Simulation summary

When cubic magnesium zinc indium oxide MgZnIn4O8 (F-43m, No. 216) is calculated with HSE06@PBE, the computed direct band gap is 3.146 eV.
We ran LDA on monoclinic indium gallium phosphide In2GaP3 (Cc, No. 9) and found that its volume is 22.9 A^3/atom.
We ran SevenNet-l3i5 (machine-learned potential) on cubic Pd-Rh compound Pd3Rh (Pm-3m, No. 221) and found that its G_VRH is 60.18 GPa, its Young's modulus (Voigt–Reuss–Hill average) is 162.2 GPa, its C11 is 220.8 GPa, its C12 is 156.2 GPa, its C44 is 91.26 GPa and its Poisson's ratio νH in the Hill approximation is 0.348.
We ran PBE+D3(BJ) on kochkarite (Bi4PbTe7) (P-3m1, No. 164) (uniaxial [11-20] strain of +1.6%) and found that its a-axis length is 4.420 Å, its unit-cell parameter c is 23.72 Å, its density is 7.935 g/cm3, its mean nearest-neighbor separation is 3.121 Å, its shortest Pb–X distance (X in the first shell) is 3.211 Å and its longest Pb bond length in the first coordination shell is 3.218 Å. In experiments on unstrained Bi4PbTe7 (kochkarite, P-3m1), the density is 7.89 g/cm³ (calculated from X-ray cell). In experiments on unstrained Bi4PbTe7 (GeSb4Te7 type, trigonal, P-3m1), a = 4.44 Å (cell with tripled c axis).
We ran GGA-PBEsol on rhombohedral Ru-Ir compound Ru5Ir (R32, No. 155) (uniaxial [11-20] strain of -1%) and found that its volume is 13.4 A^3/atom.
When hexagonal close-packed Pt is calculated with r²SCAN, the near-Fermi-level density of states (DOS, window half-width ≈ 0.2 eV) is 1.600 states/eV per atom.
When tetragonal Zn2SeTe (P-4m2, No. 115) (+0.5% (100) biaxial strain) is calculated with Stillinger-Weber (force field), the total energy per atom referenced to zero strain is 0.506 meV/atom and the direction-averaged in-plane stress σip (positive for tension) is 0.636 GPa.
We ran GGA-PBEsol on zinc-blende AlAs (F-43m) (-4.5% biaxial strain in the (110) plane) and found that its ε(0) is 11.3. Measurements on unstrained AlAs (F-43m) find a static permittivity of 10.06 (300 K).
We ran r²SCAN on Y2ScAlN4 (P2/m) (at 4 GPa) and found that its a-axis length is 5.615 Å, its lattice parameter b is 3.240 Å, its unit-cell parameter c is 5.646 Å, its density is 5.264 g/cm3, its mean nearest-neighbor separation is 2.248 Å and its shortest Sc–X distance (X in the first shell) is 2.240 Å.
We ran PET-OMat-S (machine-learned potential) on monoclinic calcium hafnium manganese silicide CaHfMn4Si4 (C2/m, No. 12) and found that its G_VRH is 69.12 GPa and its Young's modulus (Voigt–Reuss–Hill average) is 177.0 GPa.
When orthorhombic cesium barium iodide CsBaI3 (Pnma, No. 62) is calculated with PET-OMat-S (machine-learned potential), the E_form is -1.85 eV atom⁻¹.
We ran r²SCAN on LaTeCl (P4/nmm) (-3.6% uniaxial strain along [110]) (remark: without LO-TO splitting) and found that its highest phonon wavenumber at q = 0 (without LO–TO splitting) is 269 cm^-1.